DFT results

When fergusonite YNbO4 (space group C2/c, #15) is calculated with DFT (LDA), the computed widest band gap in the vicinity of the Fermi level is 3.519 eV and the computed energy gap between occupied and unoccupied states is 3.519 eV. Experiment gives YNbO4 (C2/c) an optical gap of 4.3 eV (luminescence excitation spectrum).

When the neutral N vacancy in Ge3N4 (space group I-43d, #220) (periodic cell with 28 atoms) is calculated with DFT (PBE) (remark: doubtful), the computed widest band gap in the vicinity of the Fermi level is 0.830 eV.